Computed values

According to transition-state theory on RPBE with PBEsol's prefactor, Rh/Rh(111), single adatom at an A-type step with alternating Rh and Mn edge atoms (remark: the same calculation in r2SCAN+rVV10 missed its lab check on barriers; the adatom is metastable, as it's lower once it enters or rearranges the surface; the added element's arrangement is assumed) has a Γ_hop per path on the terrace at 25 °C of 4.8e+09 s⁻¹, a Γ_hop per path on the terrace at 100 °C of 1.6e+10 s⁻¹ and a Γ_hop per path on the terrace at 250 °C of 6.6e+10 s⁻¹.